Simulation summary

Within r2SCAN+rVV10, the reaction Zr* + 4 F* + 3 Si(CH3)3(OCH3)(g) → Zr vacancy + ZrF(OCH3)3(g) + 3 SiF(CH3)3(g) at a top Zr atom (originally bonded to 6 F) on ZrF4(100) in the β phase (1.54 nm² slab cell) (remark: this method missed its lab check on which materials etch) is found to have an overall ΔE per removed atom of 3.17 eV.
The reaction Zn* + 2 F* + 2 Sn(acac)2(g) → Zn vacancy + Zn(acac)2(g) + 2 SnF(acac)(g) at a top Zn atom (originally bonded to 4 F and 1 O) on fluorine-passivated wurtzite ZnO(10-10) with 11.9 fluorine atoms per nm² (1.34 nm² slab cell) was studied in RPBE//r2SCAN+rVV10 (remark: r2SCAN+rVV10 missed its lab check on which materials etch; the surface is metastable, as it has a lower form), where its overall ΔE per removed atom equals -0.25 eV.